compound, symmetry, system, method, remark, principal value of A(⁶⁹Ga) closest to zero [MHz], intermediate-magnitude principal value of the ⁶⁹Ga hyperfine tensor [MHz], ⁶⁹Ga A-tensor eigenvalue of largest magnitude [MHz]
wurtzite GaN, "P6₃mc, hexagonal", "B_Ga-V_Ga, charge -2, spin 1/2, about C1 symmetry, nucleus: Ga with 4 N at 1.92 to 2.00 Å, 3.26 Å from the atom with the most spin", HSE06, the isotropic part lacks core polarization, -4.72, -5.96, -6.87